Simulation summary

We ran DD-PBE0 on HSE06 geometries on a vanadium-for-Hf substitution in baddeleyite-type hafnium oxide (charge -2, spin 3/2, about C1 symmetry, nucleus: Hf with 7 O at 2.01 to 2.27 Å, 3.11 Å from the atom with the most spin) (remark: hardly checked against measurements for such a metal; the isotropic part lacks core polarization) and found that its A_iso(¹⁷⁷Hf) is 3.64 MHz and its ¹⁷⁷Hf dipolar HFC A_dip (A∥ = A_iso + 2A_dip) is 0.09 MHz.